Simulation summary

According to PET-OMat-S (machine-learned potential), Ga6PAs2Sb3 (space group Pm) (+0.5% uniaxial strain along [010]) has a strain energy of 0.162 meV per atom and a uniaxial normal stress (compression negative) of 0.402 GPa. According to PET-OMat-S (machine-learned potential), beta-copper(I) chloride ((0001)-plane biaxial strain: +3%) has a strain energy of 7.364 meV per atom and a direction-averaged in-plane stress σ_ip (positive for tension) of 2.104 GPa. At the PET-OMAD-S (machine-learned potential) level, MgZn2O3 (space group P3m1) (+3% biaxial strain in the (0001) plane) shows a strain energy of 12.15 meV per atom and a direction-averaged in-plane stress σ_ip (positive for tension) of 5.109 GPa. According to PBE+D3(BJ), t-tellurium (sheared by +0.75% between the [1-100] and [11-20] axes) has a strain energy of 0.118 meV per atom and a shear stress σ_s of 0.160 GPa. According to rev-vdW-DF2, strontium zirconate (SrZrO3) (space group Pnma) (uniaxial [010] strain of +1.5%) has a strain energy of 2.289 meV per atom and a uniaxial normal stress (compression negative) of 3.474 GPa. At the MACE-MPA-0 (machine-learned potential) level, Be2YNbSi2 (space group P-3m1) ((0001)-plane biaxial strain: -2%) shows a strain energy of 10.95 meV per atom and a direction-averaged in-plane stress σ_ip (positive for tension) of -6.022 GPa. According to PET-OMAD-S (machine-learned potential), GeSSe (space group Cc) (-3% axial strain along [001] at fixed cross-section) has a strain energy of 3.940 meV per atom and a uniaxial normal stress (compression negative) of -1.736 GPa. According to PET-OMat-S (machine-learned potential), In6NP3Sb2 (space group P3m1) (uniaxial [1-100] strain of -0.8%) has a strain energy of 0.283 meV per atom and a uniaxial normal stress (compression negative) of -0.412 GPa. At the LDA level, marcasite-type iron diselenide (+2.4% axial strain along [010] at fixed cross-section) (remark: doubtful) shows a strain energy of 9.203 meV per atom and a uniaxial normal stress (compression negative) of 7.561 GPa. According to PBEsol, a 2D sheet of lead(II) oxide (PbO) (uniaxial ΔL/L_0 = +1.5% along the in-plane direction orthogonal to a shortest lattice vector) has a strain energy of -0.063 meV per atom and a uniaxial stress as force per unit width (positive for tension) of -0.041 N/m. At the rigid-ion Morse (force field) level, Ba2SrTi3O9 (space group Pmm2) (sheared by +1.5% between the [100] and [001] axes) (remark: doubtful) shows a strain energy of 1.145 meV per atom and a shear stress σ_s of 1.948 GPa. According to r2SCAN, MgCdZnO3 (space group P3m1) ((0001)-plane biaxial strain: +0.5%) has a strain energy of 0.311 meV per atom and a direction-averaged in-plane stress σ_ip (positive for tension) of 0.747 GPa.